Computed values

RPBE ΔSCF on r2SCAN+rVV10 geometries predicts that a surface Rh atom (bonded to 9 Rh, and to 2 C of the adsorbate; 0.2 Å above the adsorbate-free surface's top heavy atom) beside intact adsorbed hexafluoroacetylacetone (enol) on bare Rh(111) (coverage 1.01 per nm²) (remark: its lab check passed, but had no case like this) has an E_B(Rh 3d5/2) (E_F = 0, calibrated to one experimental line) of 307.27 eV and a Rh 3d5/2 chemical shift referenced to the substrate's own Rh 3d5/2 line of 0.05 eV.